DFT results

We ran rVV10 on GeH3BrClF [Pnma] (remark: doubtful) and found that its electron band mass is 1.98 m0. When LaV2O6 [C2/m] ((010) in-plane biaxial strain of +3%) is calculated with DFT-HSE06, the net magnetic moment μ is 0.11 μB per atom. We ran rev-vdW-DF2 on Li2ZrBr6 [P-31m] and found that its formation energy from the elements is -1.75 eV/atom. We ran rev-vdW-DF2 on FeGe2F6 [P-1] ((001) in-plane biaxial strain of -1%) and found that its largest on-site spin moment is 3.645 μB, its ΔE vs. the undeformed cell is 0.715 meV atom⁻¹ and its mean biaxial stress (tension positive) is -0.428 GPa. When Ca2Au5Al2 [P4/mmm] is calculated with BLYP, the calculated energy gap is 0.00 eV. In experiments on unstrained Bi2Te2Se (R-3m), the band gap is 0.3 eV. We ran rVV10 on tetradymite-type Bi2Te2Se [R-3m] (-0.75% uniaxial strain along [1-100]) (remark: doubtful: the gap is so narrow that the bands may be crossed or inverted) and found that its calculated energy gap is 0.09 eV. In experiments on BiFeO3 (rhombohedral R3c), the density is 8.33 g/cm³ (powder, X-ray density, XRD Rietveld). We ran DFT-r2SCAN on BiFeO3 [R3m] and found that its cell length a is 5.644 Å, its unit cell dimension c is 7.175 Å, its calculated density is 7.874 g/cm^3 and its average nearest-neighbor distance ⟨dNN⟩ is 1.969 Å. We ran DFT-PBEsol on Mn3Ge [P6_3/mmc] (+1.6% [1-100] uniaxial strain) and found that its volume is 11.6 Å³ per atom. When HgZn6Se7 [R3m] is calculated with Stillinger-Weber (force field) (remark: without LO-TO splitting), the highest Γ-point phonon frequency is 334 cm-1. We ran AM05 on CaTiO3 [Amm2] and found that its electron band mass is 0.67 m0. We ran DFT-PBEsol on Sc2CrMnCSi2 [Cm] (Cm order with 33% unlike pairs) and found that its N(E) within ~0.4 eV of EF is 0.565 states/eV per atom, its near-EF spin polarization is 9.84 %, its largest on-site spin moment is 0.660 μB and its energy relative to the Cm ordering with 100% unlike pairs is 0.441 meV atom⁻¹. We ran DFT-HSE06 on BeCd3S4 [I-42m] (-1% [110] uniaxial strain) and found that its calculated energy gap is 2.70 eV. When CsKUBr6 [F-43m] is calculated with PET-OMat-S (machine-learned potential), the formation energy from the elements is -1.73 eV/atom. We ran HISS on Au7Li [I4/mmm] and found that its volume is 17.0 Å³ per atom. We ran r2SCAN+rVV10 on stannite-type CuMn2InSe4 (uniaxial ε_[110] = +1%, ε⊥ = 0) and found that its harmonic average of the effective mass of holes over crystal directions is 1.547 m0, its largest on-site spin moment is 4.344 μB, its ΔE vs. the undeformed cell is 0.648 meV atom⁻¹ and its uniaxial stress (tension positive) is 0.858 GPa. When BaCu4Se3 [Cmcm] is calculated with DFT-r2SCAN, the volume is 20.0 Å³ per atom.